First-principles data

When GaNiPtMn (F-43m) (at 4 GPa) is calculated with PET-OMat-S (machine-learned potential), the V/N is 13.4 Å^3/atom.

We ran SevenNet-l3i5 (machine-learned potential) on BiLi2RbCl6 (R-3) and found that its V/N is 31.1 Å^3/atom.